Simulation summary

HSE06 ΔSCF predicts that an O atom (bonded to 1 Ga at 1.96 Å and 3 Zn at 1.98 to 2.15 Å; 2.4 Å from the defect's centre; 4.3 Å into the amorphous InGaZn4O7 from the interface) at an O vacancy (charge 0; 2.0 Å into the amorphous InGaZn4O7 from the interface) in a stack of all-amorphous HfO2-on-InGaZn4O7 stack (remark: atoms' shifts narrowly missed their lab check; one small model of the interface; includes a wider rearrangement of the stack; atoms move off their sites) has an O 1s binding energy shift with respect to the same atom without the defect of 0.17 eV.
ωB97M-V/SMD//B3LYP-D4 predicts that the combined attack of HF and H3O⁺ on a GeH(SiH3)(OH)-SiH3 cluster representing SiGe with Ge–Si bond rupture in aqueous medium (3 additional explicit water molecules, 1 M preassociated etchant, direct pathway without adduct formation) (remark: this method missed its lab check) has an electronic energy of the pre-reaction complex with respect to the separated reactants of -49.8 kJ mol⁻¹, an E_rel(TS) vs. separated reactants, Ge-F forming, Ge-Si breaking, 3 H transferred of 96.0 kJ mol⁻¹ and a relative electronic energy of the product complex (separated reactants set to zero) of -75.2 kJ mol⁻¹.
r2SCAN+rVV10 gives the band of the antisymmetric deformation of CH3 bonded to three Mo (the higher in wavenumber of 2 such; one mode per cell) at the reacting site before the step Me* → CH2* + H* (earlier: Me is adsorbed alone) on bare Mo(110) (1.1 nm² cell) (remark: not checked against measurements) an integrated IR absorption intensity per cell, polarised along the surface normal of 0.0 km/mol.
PBEsol ΔSCF on r2SCAN+rVV10 geometries predicts that a surface Hf atom (bonded to 4 O and 2 F, and to O of the adsorbate; 1.0 Å below the adsorbate-free surface's top heavy atom) beside intact adsorbed RuO4 on fluorinated m-HfO2(001) with 7.6 bridging F/nm² (areal coverage of 0.95 per square nanometer) (remark: its lab check passed, but had no case like this; one of several forms of this termination; the surface is metastable, as it has a lower form; its calibration, in a metal, may not carry over; less sure for a transition metal in a compound) has a BE(Hf 4f7/2) relative to E_vac of the surface prior to adsorption (single-line experimental calibration) of 22.29 eV.
HSE06 on r2SCAN geometries gives an O atom (bonded to 3 Ga; 3.55 Å from the defect) at an O vacancy (charge 0; the missing O was bonded to 2 In and 2 Ga; nearest metals Ga at 1.5 Å, In at 1.8 Å, In at 2.2 Å, Ga at 2.5 Å and Ga at 3.7 Å) in amorphous In-Ga-O with In:Ga = 1:2 (remark: such values missed their lab check; a learned potential made the glass) a ¹⁷O NMR quadrupolar coupling parameter C_Q of 6.25 MHz.
r2SCAN molecular dynamics predicts that a PKA on the O sublattice of IGZO (InGaZnO4) (layered, Ga/Zn-ordered structure, axes b < a < c, bonded to 2 Ga and 2 Zn, 182-atom cell at 0 K, kicked about 3° off [-100], 58° from pointing at a bonded neighbour, on a line that passes 0.5 Å from the Ga atom 3.9 Å ahead, one trajectory after a recoil of 24.8 eV) (remark: may be off, as a trajectory didn't conserve energy well) has a PKA displacement magnitude Δr(t = 314.54 fs) of 4.04 angstrom and a PKA displacement magnitude Δr(t = 468.28 fs) of 3.75 angstrom.
LAK on r2SCAN geometries gives an O atom (bonded to 3 In and 1 Zn at 2.04 to 2.16 Å) in amorphous In-Ga-Zn-O (In:Ga:Zn = 3:1:1) (pristine structure from quench run 7) (remark: such values missed their lab check; a learned potential made the glass) a ¹⁷O NMR quadrupolar coupling parameter C_Q of 2.58 MHz.
rev-vdW-DF2 gives an ordered monolayer of the thiol C18H38S (R-SH → RS* + ½ H2, R = octadecyl) on pristine (110) face of RuAl (surface density 5.32 molecules per nm², 2 in each cell) (remark: this kind of calculation missed its lab check; r2SCAN+rVV10's magnetism here may be an artefact; such tilts were far too large) an average cant angle of the tails, measured from the surface normal of 26.5 degrees.